Computed values

| formula | system | functional | remark | solute contribution to the specific grain boundary resistance [fΩ m²] | resistance–area product (RA) [fΩ m²] | average probability of electron reflection [%] | ballistic Landauer conductance per unit area [×10¹⁵ S/m²] |
|---|---|---|---|---|---|---|---|
| Cl at the Σ9 symmetric tilt GB in bcc W with boundary plane (114) and tilt axis [1-10] | interstitial site, solute coverage 2.35 atoms/nm² | r2SCAN + Landauer transport | this method missed its lab check on pure metals' clean boundaries; may not be converged | 0.4 | 1.73 | 60.0 | 0.3475 |